* 3-hexyne adsorbed on bare Co(0001), coverage 0.68 per nm², intact: rev-vdW-DF2 (remark: the same calculation in r2SCAN+rVV10 missed its lab check) adsorption energy (negative if bound) -2.93 eV
* (101) surface of α-cristobalite SiO2 with a single-silanol density of 4.9 nm⁻², etch step (*O)3Sn(OH) + HF(g) + H2O(g) → (*O)3SnF + H2O(g) + H2O(g) (HF replacing OH, with H2O as the proton's relay; Sn in place of the reacting Si atom), in-plane cell area of 1.63 nm²: r2SCAN+rVV10 (remark: this method missed its lab check on barriers; a barrierless path may exist; a higher saddle may lie on the way; the saddle covers only a later part of the step) E(TS) − E(separated reactants) -1.42 eV
* TiAl3 intermetallic in I4/mmm, No. 139, fluorine trapped by the titanium vacancy: r2SCAN meta-GGA (remark: not checked against measurements) log10 of the vacancy-to-host-atom ratio at which half of the fluorine is trapped at 100 °C -23.0, log10 of the vacancy-to-host-atom ratio at which half of the fluorine is trapped at 400 °C -13.3, log10 of the vacancy-to-host-atom ratio at which half of the fluorine is trapped at 800 °C -8.8
* a-InGaZnO4 obtained at a quenching rate of 3 K ps⁻¹, O atom (bonded to 1 In, 1 Ga and 2 Zn; 2.47 Å from the defect) at interstitial H (charge -1; as a hydroxyl; nearest metals In at 2.5 Å, Zn at 2.6 Å, In at 2.6 Å, Ga at 2.8 Å and Zn at 2.8 Å): HSE06 on r2SCAN geometries (remark: such values missed their lab check; a learned potential made the glass; it may ionize in a larger cell; metals trap two of the electrons, and in HSE06 such forms are almost never as stable as charge +1) ¹⁷O quadrupole coupling constant (C_Q) 3.33 MHz
* gas-phase reaction Zr(NEt2)4 + NH3 → Zr(NH2)(NEt2)3 + HNEt2: ωB97M(2)//PBE0-D3(BJ) (remark: not checked against measurements) reaction enthalpy at 298 K -0.7 kJ/mol
* diamond cubic Si in Fd-3m, No. 227, Ni_i–Zn_Si pair, total magnetic moment 2 μB for q = 0 and 1 μB for q = -1: DD-r2SCAN (remark: the spin is unsure; such values missed their lab check) E_rel (q = 0, from the q = -1 geometry) 0.09 eV, HR factor, q = 0, starting at the q = -1 geometry 5.3, energy of the effective phonon mode at charge 0, 1D configuration coordinate for the 0/-1 transition 17 meV, E_rel (q = -1, from the q = 0 geometry) 0.09 eV, HR factor, q = -1, starting at the q = 0 geometry 5.1, energy of the effective phonon mode at charge -1, 1D configuration coordinate for the 0/-1 transition 17 meV
* the gas-phase dissociative electron attachment e⁻ + Zr(SH)3 → Zr(SH)2⁻ + SH: PBE0-D3(BJ)//ωB97X-D3(BJ) (remark: not checked against measurements) thermodynamic threshold energy at 0 K 2.68 eV
* a free-standing (001) film of 6 cation layers cut from tetragonal (P42/nmc) HfO2, indexed on a 3.6 × 3.6 × 5.2 Å cell, with 1 HF taken up on each face per 25 Å² cell: r2SCAN+rVV10 (remark: not checked against measurements; the film left that phase as it relaxed, and what it became depends on the search; sensitive to the arrangement of H) expansion (+) or contraction (−) of the 1–2 cation layer spacing relative to bulk (numbering starts at the face with the higher vacuum level) 3.1 %, expansion (+) or contraction (−) of the 2–3 cation layer spacing relative to bulk (numbering starts at the face with the higher vacuum level) 3.0 %, expansion (+) or contraction (−) of the 3–4 cation layer spacing relative to bulk (numbering starts at the face with the higher vacuum level) 3.0 %, expansion (+) or contraction (−) of the 4–5 cation layer spacing relative to bulk (numbering starts at the face with the higher vacuum level) 3.0 %, expansion (+) or contraction (−) of the 5–6 cation layer spacing relative to bulk (numbering starts at the face with the higher vacuum level) 2.6 %
* titanium aluminum carbide Ti2AlC in P63/mmc, No. 194, point defect Mo_i: PBEsol on r2SCAN geometries (remark: not checked against measurements) solution energy of Mo relative to bulk Mo 2.28 eV
* AlClF* dissociation to AlCl* + F* on the NiAl(110) surface exposing both Al and Ni: rev-vdW-DF2 (remark: this method missed its lab check) forward activation barrier from the adsorbed reactant 0.79 eV
* gas-phase reaction Sn(allyl)Me3 → SnMe3 + allyl: CCSD(T)//PBE0-D3(BJ) (remark: not checked against measurements; the program warned about an electronic state) reaction enthalpy for bond cleavage at 298 K 235.7 kJ/mol
* gas-phase dissociation AlH2(iBu)⁺ → AlH(iBu) + H⁺: ωB97M-V//ωB97X-D3(BJ) (remark: not checked against measurements) ΔE of dissociation at 0 K 8.47 eV
* the gas-phase reaction Se(vinyl)Cl → SeCl + vinyl: a collision-limit estimate on ωB97M(2)//PBE0-D3(BJ) (remark: not checked against measurements) upper limit of log10 k∞ (k∞ in s⁻¹) at 200 °C -15.4, upper limit of log10 k∞ (k∞ in s⁻¹) at 300 °C -9.5, upper limit of log10 k∞ (k∞ in s⁻¹) at 400 °C -5.4
* the gas-phase reaction Pd(PMe3)4 → Pd(PMe3)3 + PMe3: PBE0-D3(BJ) (remark: not checked against measurements) reaction enthalpy for bond cleavage at 298 K 91.5 kJ/mol, ΔS(298 K, 1 bar) for the reaction 211 J/(mol K)
* P in the Σ5 (001) twist grain boundary of FCC Cu, 1 solute atom per 0.64 nm²: RPBE (remark: only its sign in r2SCAN was checked against measurements) Δ(2γ_int) per solute atom in the Rice-Wang model, solute in the as-cleaved position (negative = embrittling) -0.33 eV
* MoCl5 adsorbed on hydroxylated wurtzite ZnO(10-10), with 3.0 terminal OH, 3.0 bridging OH and 3.0 H2O per nm², coverage 0.75 per nm², intact: RPBE-D3//r2SCAN+rVV10 (remark: not checked against measurements; at best metastable, as a reacted form is lower in r2SCAN+rVV10; a bond of the surface opens) adsorption energy (negative if bound) -2.53 eV